r2SCAN+rVV10 gives a free-standing ZrO2 slab (parent phase: tetragonal P42/nmc, orientation: (101), cation layers: 6) (indexed on a 3.6 × 3.6 × 5.2 Å cell, with 2 H2O taken up on each face, doped with 1 La for Zr and 1 interstitial H per 45 Å² cell, dopants in the second cation layer) (remark: not checked against measurements) an E_sol (from H2O and hexagonal La2O3, releasing m-ZrO2) of -0.322 eV per La.